{"compound": "PtS", "space_group": "P42/mmc", "system": "-0.75% biaxial strain in the (001) plane", "method": "r2SCAN", "calculated band gap [eV]": 0.68, "experiment": "unstrained PtS (P42/mmc): band gap = 0.64 eV (thermal gap)"}